Simulation summary

According to r²SCAN+rVV10, the tantalum iridium aluminum antimonide Ta3Ir4Al2Sb3 [No. 123] has a formation energy of -0.20 eV per atom.